Computed values

Formula	System	Theory	Remark	Result
HfO2 (polar orthorhombic, No. 29) doped with Sc and Mo on 12.5% and 6.25% of the cation sites respectively	unstressed, one Hf26Sc4Mo2O64 SQS, uniform polarization inversion, SA-type oxygen displacement across the cation planes, Pbcm structure on the path	r2SCAN	not checked against measurements	activation barrier for ferroelectric switching 187.0 meV per formula unit; total energy change on polarization reversal with the dopant configuration frozen 0.3 meV per formula unit; c-axis spontaneous polarization, half the polarization change on switching 73.6 μC cm⁻²
the gas-phase oxidative addition Pt(CH3)2(CO)2 + SiH2Cl2 → PtH(SiHCl2)(CH3)2(CO)2	-	ωB97X-D3(BJ)	-	q_Hirshfeld(Pt) in the first reactant 0.27 e; Si–H interatomic distance for the bond undergoing reaction in the second reactant 1.47 Å; Mayer bond order (MBO) of the reactive Si–H bond in the second reactant 0.94; Hirshfeld (stockholder) charge of silicon in the second reactant 0.35 e
the aqueous cleavage of the Al-Sb bond of AlCl2(H2O)-SbH2 (a cluster model of AlSb) by acid hydrolysis with H3O⁺	3 further explicit waters, etchant at 1 mol/L, an alternative to the lowest path found, hydrolysis	PBE0-D3(BJ)/SMD//B3LYP-D4	this method missed its lab check; the metal has fewer neighbors than in many solids, so may react far more easily than its film; the metal may hold too few waters; ωB97M-V's barriers on metals are below measured ones	ΔG‡ at 25 °C (maximum rise in G from the reactants or any prior minimum) 48.7 kJ/mol
amorphous In-Ga-Zn oxide (In:Ga:Zn = 4:1:1)	In atom (bonded to 5 O; 3.14 Å from the defect) at an O vacancy (charge 0; the missing O was bonded to 3 In; nearest metals In at 1.7 Å, In at 2.1 Å, In at 2.5 Å, In at 3.1 Å and In at 3.1 Å)	r2SCAN	not checked against measurements; a learned potential made the glass; it may ionize in a larger cell; with the core hole its sign may differ	initial-state ΔBE(In 1s) vs. the In mean in the defect-free film 0.00 eV; initial-state In 1s core-level shift (CLS) from the same atom's binding energy in the pristine structure 0.19 eV